Computed values

- Mo (110), bare, reaction [C2H5O]* + Hf(NMe2)4 → NMe2* + [C2H5O]Hf(NMe2)3 (Hf(NMe2)4 = tetrakis(dimethylamido)hafnium) at a full inhibitor layer of ethanol (bound by EtOH → C2H5O* + ½ H2; 5.9 per nm²), less one molecule per cell,, A = 1.54 nm² per cell: r2SCAN+rVV10 (remark: not checked against measurements; the reference layer relaxed to a lower form; the separated products may be too high) ΔE$_{rxn}$ (separated reactants → separated products) 0.34 eV
- w-GaN:La with La at 33.3% of cation sites, (0001) monodomain film, in-plane biaxial strain +2%, a single quasi-random Ga$_{32}$La$_{16}$N$_{48}$ configuration: DFT (LDA) (remark: the same calculation in r2SCAN+rVV10 missed its lab check; functionals disagree widely) d$_{33}$,eff of a clamped film along the film normal 7.67 pm/V
- 180-degree domain wall lying in (010) in ferroelectric Pca21 Zr$_{0.821}$Ce$_{0.179}$O$_{2}$, tetragonal distortion pattern reversed across the wall, polar layers aligned, Pbca-like at the wall, single random configuration of 168 sites: r2SCAN+rVV10 avg. Zr bond length, mid-domain 2.169 Å, avg. Ce bond length, mid-domain 2.302 Å, average zirconium bond length at the domain wall 2.165 Å
- Pca2₁ HfO$_{2}$ with 3.12% Y on cation sites and 1.56% F on anion sites, at zero stress, one Hf$_{31}$YO$_{63}$F SQS realization, spatially uniform switching, roles of polar and spacer layers exchanged: r2SCAN+rVV10 (remark: another path to the same state is lower) V‡ per cation site 35.36 Å³, computed bandgap energy (at the transition state) 5.53 eV